Computed values

Crystal  Space group  Case  Method  Remark  Result
polar orthorhombic (Pca21) Hf0.75Zr0.25O2 with Sc on 12.5% of the cation sites and compensating vacancies on 3.12% of the O sites  -  stress-free, one quasi-random Hf21Zr7Sc4O62 cell  r²SCAN+rVV10  -  volume per cation 33.27 Å3; average polar distortion amplitude per anion, measured from the fluorite positions 0.222 angstrom
cubic Ni  Fm$\bar{3}$m  shear plane (110), shear direction [001], remaining stresses zero  RPBE  -  true shear stress at a shear strain of 1.4% 1.67 GPa; true shear stress at a shear strain of 3.5% 4.18 GPa; true shear stress at a shear strain of 7% 8.29 GPa; true shear stress at a shear strain of 10.5% 12.2 GPa; true shear stress at a shear strain of 14% 15.7 GPa
cubic ZnS  -  Ni at the Zn position ($\mathrm{Ni_{Zn}}$), lowest-energy configuration for each charge state  HSE06  not checked against measurements  lowest principal elastic dipole moment at charge 0 (positive sign: defect expands the lattice) -1.7 eV; second-largest principal component of the elastic dipole tensor for charge state 0 (positive if the defect expands the lattice) -1.7 eV; largest principal value of the elastic dipole tensor in charge state 0 (positive for lattice expansion) 0.7 eV
CH$_{3}$CHCH(ads) → CH$_{2}$CHCH(ads) + H(ads) on the Rh(100) surface  -  -  harmonic transition-state theory on optB88-vdW//rev-vdW-DF2  the same calculation in rev-vdW-DF2 missed its lab check on barriers  log10 of the rate constant of the forward reaction in s⁻¹ at 200 °C 9.9; log10 of the rate constant of the forward reaction in s⁻¹ at 300 °C 10.4; log10 of the rate constant of the forward reaction in s⁻¹ at 400 °C 10.7; log10(k$_{rev}$/s⁻¹) at 300 °C, per site at unit coverages 6.9
beta-Si$_{3}$N$_{4}$  P6$_{3}$/m  complex of C at the Si position and Hf at the Si position ($\mathrm{C_{Si}}$–$\mathrm{Hf_{Si}}$), total magnetization (μB): 1 for q = -1, 0 for q = -2  r2SCAN  it has rearranged away from the named sites  mass-weighted structural difference ΔQ = (Σ m$_{i}$ ΔR_i²)^½ between charge states -1 and -2 6.02 amu^½ Å; maximum atomic displacement between charge states -1 and -2 1.15 angstrom
α-cristobalite SiO2(101) with 4.9 single silanols per nm²  -  reaction Ga-O-H* + SiH(NMe2)3 → Ga-O-SiH(NMe2)2* + HNMe2 (next cycle's ligand exchange; following O-H* + GaMe3 → O-GaMe2* + CH4 and then O-GaMe2* + H2O → O-GaMe(OH)* + CH4 and then O-GaMe(OH)* + H2O → O-Ga(OH)2* + CH4; the grafted Ga is bonded to one O and one OH of the surface), 1.63 nm² cell  rev-vdW-DF2//r²SCAN+rVV10  r2SCAN+rVV10 missed its lab check on barriers; a barrierless path may exist; a higher saddle may lie on the way; a lower path may exist; the starting surface has a lower form  activation energy E$_{a}$ measured from the adsorbed state 0.79 eV; barrier height measured from the separated reactants -0.42 eV
clean (1$\bar{1}$02) facet of α-phase Al$_{2}$O$_{3}$  -  ordered monolayer of the sulfonic acid C6H6O3S (R-SO3H → RSO3* + H*, R = phenyl, H* on a surface anion), grafting density 4.11 molecules/nm², 2 per simulation cell  optB88-vdW on rev-vdW-DF2 geometries  this kind of calculation missed its lab check; such changes were mostly too negative  work function shift ΔΦ on coating (vacuum-level step, excluding band bending) -1.91 eV
the reaction CNH* → CN* + H* on Al/Cu-terminated η2-CuAl(001) (axes b < c < a)  -  -  rev-vdW-DF2  not checked against measurements  surface reaction energy ΔE, each adsorbate in its own cell -0.56 eV